{"formula": "trigonal ordered WSe0.5Te1.5", "sg": "No. 164", "xc": "r2SCAN", "computed band gap [eV]": 0.45}
{"formula": "tetragonal ordered Hf0.5Zr0.5O2", "sg": "No. 88", "case": "ε_biax = +2% in the (001) plane", "xc": "TPSS", "remark": "doubtful", "directional harmonic mean hole mass ⟨1/m_h*⟩⁻¹ [m_0]": 1.391}
{"formula": "TiHfCN", "sg": "P4/mmm", "case": "+1.5% biaxial strain in the (001) plane", "xc": "optB88-vdW", "volume per atom [Å³/atom]": 11.2}
{"formula": "orthorhombic Bi2Te", "sg": "No. 64", "case": "at a pressure of 6 GPa", "xc": "PBEsol", "computed band gap [eV]": 0.00}
{"formula": "monoclinic RhCoPt2", "sg": "No. 12", "xc": "PBEsol", "volume per atom [Å³/atom]": 13.7}
{"formula": "orthorhombic MoPtNiAl3", "sg": "No. 38", "case": "uniaxial strain ε = -2.4% along [100]", "xc": "PBEsol", "D(E) averaged from about 0.2 eV below to about 0.2 eV above E_F [states/eV per atom]": 0.736, "strain-induced change in total energy [meV/atom]": 1.517, "uniaxial tensile stress (negative in compression) [GPa]": -1.005}
{"formula": "tetragonal MnNi3Al2", "sg": "No. 123", "xc": "PBEsol", "length of lattice vector a [Å]": 2.867, "c-axis length [Å]": 8.585, "density [g/cm3]": 6.707, "mean nearest-neighbour (NN) spacing [Å]": 2.476, "shortest Al nearest-neighbour distance [Å]": 2.470, "longest Al–neighbour distance in the first coordination sphere [Å]": 2.488}
{"formula": "hexagonal InTe", "sg": "No. 187", "xc": "PBE+D3(BJ)", "remark": "without LO-TO splitting", "maximum zone-center phonon frequency (no LO-TO splitting) [cm-1]": 202}
{"formula": "AlWN2", "sg": "P-6m2", "xc": "rSCAN", "D(E) averaged from about 0.4 eV below to about 0.4 eV above E_F [states/eV per atom]": 0.346}
{"formula": "monoclinic ordered LuTa0.5Nb0.5O4", "sg": "No. 3", "case": "uniaxial strain ε = -0.75% along [100]", "xc": "MACE-MPA-0+D3(BJ) (machine-learned potential)", "strain-induced change in total energy [meV/atom]": 0.581, "uniaxial tensile stress (negative in compression) [GPa]": -2.096}
{"formula": "NaHgP", "sg": "P4/nmm", "xc": "r2SCAN", "computed band gap [eV]": 0.00}
{"formula": "ZrNbMn", "sg": "Imma", "xc": "SevenNet-0 (machine-learned potential)", "remark": "doubtful: it relaxed to a cell whose proportions differ from the given one's by over 8%", "lowest ω_opt(Γ) (< 0 if imaginary) [cm-1]": -38.87}
{"formula": "monoclinic CoNi4Si10", "sg": "No. 12", "case": "ε_biax = -0.5% in the (001) plane", "xc": "PBEsol", "length of lattice vector a [Å]": 12.53, "b [Å]": 3.783, "c-axis length [Å]": 9.281, "density [g/cm3]": 4.975, "mean nearest-neighbour (NN) spacing [Å]": 2.304, "shortest Ni nearest-neighbour distance [Å]": 2.308}
{"formula": "trigonal Ge2SbAlTe5", "sg": "No. 156", "xc": "LDA", "remark": "doubtful: it includes the strain energy of another functional's geometry", "formation energy from the elements [eV per atom]": -0.11}
{"formula": "trigonal YAl2Ge2", "sg": "No. 164", "xc": "PBE", "formation energy from the elements [eV per atom]": -0.43}
{"formula": "WC-type VN", "case": "uniaxial strain ε = +2% along [1-100]", "xc": "WC", "computed band gap [eV]": 0.00, "expt.": "unstrained VN (NaCl type, Fm-3m): band gap 0 eV (a metal, no gap)"}